Crystal; Case; Functional; Remark; Gibbs energy of the product complex relative to the separated reactants (25 °C) [kJ/mol]
the aqueous cleavage of the Si-N bond of SiF3-NHSi(OH)3 (a cluster model of silicon nitride) by water; 3 further explicit waters, in pure water, associative path; ωB97M-V/SMD//B3LYP-D4; this method missed its lab check; -49.0
wet-etch step in which H₃PO₄ in water breaks the In-Sb bond of the InSb cluster model In(OH)₂(H₂O)-SbH₂; 3 further explicit waters, etchant at 1 mol/L, a path on which the metal first binds the new group; ωB97M-V/SMD//B3LYP-D4; "this method missed its lab check; includes the metal's uptake of water; the metal may hold too few waters"; -11.4
breaking of the Si-O bond in a cluster model of SiO₂, Si(OSiH₃)F₂-OSiH₃, on reaction with F⁻ in the aqueous phase; 2 further explicit waters, etchant at 1 mol/L, associative path; LC-ωPBE-D3(BJ)/SMD//B3LYP-D4; this method missed its lab check; -10.3
the aqueous oxidation of the Si-Ge bond of Si(OH)3-Ge(SiH3)3 (a cluster model of SiGe) by HO2⁻; 3 further explicit waters, etchant at 1 mol/L, multistep oxidation; LC-ωPBE-D3(BJ)/SMD//B3LYP-D4; this method missed its lab check; -441.5
the aqueous cleavage of the In-O bond of In(OH)2(H2O)-OSi(OH)3 (a cluster model of a silicate of In) by acid hydrolysis with H3O⁺; 3 further explicit waters, etchant at 1 mol/L, hydrolysis; PBE0-D3(BJ)/SMD//B3LYP-D4; "this method missed its lab check; includes the metal's uptake of water; the metal may hold too few waters; forms with a further bridge, which can be much lower, were left out"; -37.7
In–O bond cleavage in the indium silicate cluster model [In(OH)₃–OSi(OH)₃]⁻ by aqueous HF; 3 further explicit waters, etchant at 1 mol/L, a path on which the metal first binds the new group; LC-ωPBE-D3(BJ)/SMD//B3LYP-D4; "this method missed its lab check; includes the metal's uptake of water; the metal may hold too few waters; forms with a further bridge, which can be much lower, were left out"; -19.8
breaking of the Si-Ge bond in a cluster model of SiGe, SiH₂(GeH₃)-GeH₃, on reaction with F⁻ in the aqueous phase; 2 further explicit waters, etchant at 1 mol/L, associative path; DLPNO-CCSD(T)/CBS//B3LYP-D4 plus ωB97M-V/SMD solvation; this method missed its lab check; -20.6
aqueous reaction of H₂SO₅ with GeH₂(OH)-GeH₃ (a model cluster for germanium) that oxidizes the Ge–Ge bond; 3 further explicit waters, etchant at 1 mol/L, its parts already together, multistep oxidation; LC-ωPBE-D3(BJ)/SMD//B3LYP-D4; this method missed its lab check; -385.6
rupture of the Si-N bond of Si(NHSiH₃)₂(OH)-NHSiH₃ (cluster model of silicon nitride) in aqueous solution by the anion HO₂⁻ with its O-O bond kept; 3 further explicit waters, etchant at 1 mol/L, associative path; r²SCAN-D4/SMD//B3LYP-D4; this method missed its lab check; -21.6
NH₃-promoted Si–N hydrolysis of the silicon nitride model cluster Si(OH)₂F-NHSiH₃ in water; 3 further explicit waters, etchant at 1 mol/L, associative path; LC-ωPBE-D3(BJ)/SMD//B3LYP-D4; this method missed its lab check; -23.6
the aqueous cleavage of the Si-Si bond of SiH(SiH3)2-SiH3 (a cluster model of silicon) by F⁻; 4 further explicit waters, etchant at 1 mol/L, associative path; DLPNO-CCSD(T)/CBS//B3LYP-D4 plus ωB97M-V/SMD solvation; this method missed its lab check; -6.8
Hf–N bond cleavage in HfF₃-NHHf(OH)₃ (a cluster model of an oxidized hafnium nitride surface) by HF₂⁻ in aqueous solution; 3 further explicit waters, etchant at 1 mol/L, a path on which the metal first binds the new group; PBE0-D3(BJ)/SMD//B3LYP-D4; "this method missed its lab check; includes the metal's uptake of water; the metal may hold too few waters; forms with a further bridge, which can be much lower, were left out"; -298.2
the aqueous cleavage of the Si-N bond of Si(OSiH3)2(NH2)-NHSiH3 (a cluster model of silicon oxynitride) by H3PO4 with H3O⁺; 3 further explicit waters, etchant at 1 mol/L, its parts already together, associative path; ωB97M-V/C-PCM//B3LYP-D4; this method missed its lab check; -44.0
aqueous etching of the Si-P bond in a SiH₂(OH)-PH₂ cluster modelling P-doped silicon by anionic NH₂O⁻; 3 further explicit waters, etchant at 1 mol/L, associative path; ωB97M-V/C-PCM//B3LYP-D4; this method missed its lab check; -85.3
the aqueous cleavage of the Sn-N bond of Sn(OH)3-NHSn(OH)3 (a cluster model of the oxidised surface of a nitride of Sn) by HF2⁻; 3 further explicit waters, etchant at 1 mol/L, a path on which the metal first binds the new group; r²SCAN-D4/SMD//B3LYP-D4; "this method missed its lab check; includes the metal's uptake of water; the metal may hold too few waters; forms with a further bridge, which can be much lower, were left out"; -196.2
Si(OH)₃-OH + H2O (NH₃-assisted) in water, Si-O bond cleavage; 3 further explicit waters, etchant at 1 mol/L, associative path; DLPNO-CCSD(T)/CBS//B3LYP-D4 plus ωB97M-V/SMD solvation; this method missed its lab check; 32.9